First-principles data

We ran DFT-r2SCAN on an O atom (bonded to 2 In and 2 Ga; 3.29 Å from the defect) at an O vacancy (charge 0; the missing O was bonded to 1 In, 1 Ga and 1 Zn; nearest metals Ga at 1.5 Å, Zn at 1.8 Å, In at 1.8 Å, In at 3.4 Å and Zn at 3.4 Å) in amorphous InGaZnO4 generated with a cooling rate of 3 K/ps (remark: not checked against measurements; a learned potential made the glass; with the core hole its sign may differ) and found that its O 1s BE shift (initial state only) vs. mean O BE of the defect-free film is -0.04 eV and its change in the atom's initial-state O 1s binding energy on introducing the defect is -0.26 eV.